DFT results

## LaN (P6_3mc), constrained to the AcN lattice
PBEsol results
remark: without LO-TO splitting
highest-frequency Γ mode without LO–TO splitting: 383 1/cm